First-principles data

With r2SCAN+rVV10, we obtain for non-polar orthorhombic (Pbcn) HfO2 with Ce on 12.5% of the cation sites (clamped to the polar phase's (001) plane at -2% biaxial strain, in its own lowest orientation, one quasi-random Hf28Ce4O64 cell) an effective coordination number of Ce of 6.1, an average first-shell bond length of Ce of 2.255 Å, an effective coordination number of Hf of 5.8, an average first-shell bond length of Hf of 2.080 Å, an effective coordination number of O of 2.9 and an average first-shell bond length of O of 2.094 Å.